crystal, symmetry, system, functional, result
TiNb3Al8, I4/mmm, interstitial H, r2SCAN, binding energy (BE) of one additional H atom 0.97 eV; relaxation volume of one H interstitial 1.3 Å^3; change in total magnetization of the cell upon insertion of one H atom 0.35 Bohr magnetons
NiBe3, Fm-3m, -, r2SCAN, volumetric mass density 4.26 g/cm³; energy above the lowest-energy combination of other phases 36 meV per atom; cohesive energy (E_coh) 4.27 eV/atom; total DOS at the Fermi energy 0.29 per eV per atom
tetradymite-type Sb2Te2Se, R-3m, -, "the RPA on parting layers (on PBEsol's orbitals, with r2SCAN's spacing and relaxation)", RPA exfoliation energy 18.3 meV Å⁻²
Y3AlSi5ON10, P2, -, r2SCAN0, volume per atom 11.9 A^3/atom
Sr2BiScO6, P21/c, -, HSE06, computed smallest direct gap 3.80 eV
TbNiSiH2, P63/mmc, -, r2SCAN, volumetric mass density 7.36 g/cm³; energy above the lowest-energy combination of other phases 56 meV per atom; total DOS at the Fermi energy 0.26 per eV per atom
LaBiMg6O9, P21/m, -, r2SCAN, volume per atom 11.8 A^3/atom
Mg4TeSe3, Pm-3m, -, r2SCAN+rVV10, formation energy from the elements -1.31 eV/atom